crystal; symmetry; case; functional; result
B2 MoTa; -; 1 + 1 superlattice; DFT (PBEsol); "mass density 14.07 g/cm^3; mean nearest-neighbour (NN) spacing 2.769 Å; cell parameter a 3.197 Å; mean bond length at the Mo site for 8-fold coordination 2.769 Å; mean bond length at the Ta site for 8-fold coordination 2.769 Å"
Cd3SSe2; Imm2; -; RPBE; computed band-gap energy 1.05 eV